{"formula": "surface-bound SiFI2 on silicon-terminated Mo3Si(110)", "xc": "rev-vdW-DF2", "net Bader charge on the adsorbate [e]": -0.34, "work function change on adsorption (one adsorbate per 1.35 nm²) [eV]": 0.18, "highest harmonic wavenumber of the adsorbate [cm-1]": 811}
{"formula": "interstitial C at the 52.2° Σ75 asymmetric GB in bcc Mo with (3 -4 0)/(2 -11 10) planes", "case": "number 72 of 140 candidate sites, most stable first, ranked by a machine-learned force field, solute areal density 0.67 nm⁻²", "xc": "PBEsol", "remark": "not checked against measurements", "segregation energy from its most stable site in bulk Mo (negative if bound) [eV]": -0.89}
{"formula": "cubic As6Ir7Mg4", "sg": "Im-3m", "case": "DFT-r2SCAN optimised crystal structure", "xc": "r2SCAN+SOC", "product ρλ of resistivity and mean free path (constant mean free path) [×10⁻¹⁶ Ω m²]": 32.8}
{"formula": "the gas-phase dissociative electron attachment e⁻ + Nb(O)H3 → NbH3 + O⁻", "xc": "PBE0-D3(BJ)//ωB97X-D3(BJ)", "remark": "not checked against measurements; a structure keeps a stray imaginary mode", "thermochemical threshold energy at 0 K [eV]": 6.34}
{"formula": "the aqueous oxidation of the Si-Ge bond of SiH(SiH3)2-GeH3 (a cluster model of SiGe) by H2O2", "case": "3 further explicit waters, etchant at 1 mol/L, multistep oxidation", "xc": "r2SCAN-D4/SMD//B3LYP-D4", "remark": "this method missed its lab check; ωB97M-V's barriers for Ge and SiGe are far above those from measured etch rates", "Gibbs energy barrier at 25 °C (largest rise from the reactants or any minimum reached first) [kJ/mol]": 95.7, "log10 of the Eyring rate per bond in s⁻¹ (25 °C, 1 mol/L of etchant)": -4.0}
{"formula": "Si2N2O", "sg": "Cmc21", "case": "B on Si's site, charge 0, spin 1/2, about C1 symmetry, nucleus: O with 1 B at 1.45 Å and 1 Si at 1.62 Å, 2.45 Å from the atom with the most spin", "xc": "HSE06", "net p spin on the atom (in its PAW sphere) [electrons]": 0.037}
{"formula": "the gas-phase reaction Zn(SiH3)Cl → ZnCl + SiH3", "xc": "a collision-limit estimate on CCSD(T)//PBE0-D3(BJ)", "remark": "not checked against measurements", "log10 of an upper bound on the high-pressure rate constant in s⁻¹ (200 °C)": -15.8, "log10 of an upper bound on the high-pressure rate constant in s⁻¹ (300 °C)": -9.9, "log10 of an upper bound on the high-pressure rate constant in s⁻¹ (400 °C)": -5.8}
{"formula": "C/PtSi(011), Si-terminated, axes b < a < c", "case": "cell cross-section 1.58 nm^2", "xc": "RPBE//rev-vdW-DF2", "remark": "not checked against measurements; the surface itself rearranges", "mean formation energy per adsorbate (10.1 per nm², against CH4(g) and H2(g)) [eV]": 3.57}
{"formula": "free-standing rutile (P42/mnm) TiO2(100) slab with 6 cation layers", "case": "2 by 2 cell, each surface having taken up 3 NH3 for every 54 Å²", "xc": "r2SCAN+rVV10", "remark": "not checked against measurements", "change from the bulk in the spacing between cation layers 1 and 2 (counted from the surface, mean of both faces) [%]": -1.4, "change from the bulk in the spacing between cation layers 2 and 3 (counted from the surface, mean of both faces) [%]": 1.6, "change from the bulk in the spacing between cation layers 3 and 4 (counted from the surface, mean of both faces) [%]": -0.8}
{"formula": "hexagonal dipalladium silicide (Pd2Si)", "sg": "P-62m", "xc": "RPBE on rescaled r2SCAN geometries", "remark": "not checked against measurements", "bulk ballistic conductance per area at 300 K (along [0001]) [×10¹⁵ S/m²]": 0.475}
{"formula": "W in place of one Co atom 0.9 Å below the Co/Si-terminated CoSi(100) surface", "xc": "rev-vdW-DF2", "remark": "this method missed its lab check on pure metals", "segregation energy (from the like site 4.3 Å deep, negative if this site is favored) [eV]": -0.90}
{"formula": "Re(0001) with 3.8 F per nm² on its terrace", "case": "etch step *ReF5 + *F → ReF6(g) (the Re is an adatom, and takes F from the terrace), 1.05 nm² cell", "xc": "rev-vdW-DF2//r2SCAN+rVV10", "remark": "not checked against measurements; the product is barely a minimum", "reaction energy (to the adsorbed products, before desorption) [eV]": 1.04}
{"formula": "pair of Pt(111) electrodes separated by amorphous Al2O3", "case": "Al atom (bonded to 3 O at 1.75 to 1.80 Å and 2 Pt at 2.55 to 2.73 Å; 2.2 Å into the amorphous Al2O3 from the electrode's outer plane) in a stack", "xc": "LAK ΔSCF on r2SCAN geometries", "remark": "atoms' shifts narrowly missed their lab check; one small model of the interface; the shift's zero is unsure by a few tenths of an eV; the frozen core made Al's shifts 12% off in test molecules", "core-level Al 2p binding-energy shift (relative to the mean line 3 to 5.5 Å from the metal in the amorphous Al2O3) [eV]": -0.74}
{"formula": "clean Si(001)-(2×1) surface", "case": "band of the Ge-P stretch of PH2 bonded to Ge (one mode per cell) at the reacting site after the step PH3(g) → PH2* + H* (at the two atoms of one dimer (bare Ge and bare Ge)), supercell cross-section 2.4 nm²", "xc": "rev-vdW-DF2", "remark": "the product may have lower forms", "harmonic wavenumber [cm-1]": 329}
{"formula": "bare amorphous InGaZnO4", "case": "Cl atom (bonded to B, and to Zn of the surface) of intact adsorbed BCl3, coverage 0.86 per nm²", "xc": "r2SCAN ΔSCF on r2SCAN+rVV10 geometries", "remark": "its lab check passed, but had no case like this; one small patch, and a learned potential made the glass; partly dissociated, with a bond stretched by over 18%; at best metastable, as a reacted form is lower", "core-level Cl 2p3/2 binding energy (from the vacuum level of the adsorbate-free surface, calibrated to one measured line) [eV]": 205.16}
{"formula": "an O vacancy in amorphous Ga-Zn oxide (Ga:Zn = 5:1)", "case": "Fermi level at the conduction band minimum, against ½O2", "xc": "DD-PBE0", "remark": "a learned potential made the glass; not checked against measurements", "standard deviation over sites of the formation energy (charge +2) [eV]": 0.54, "standard deviation over sites of the formation energy (charge 0) [eV]": 0.38}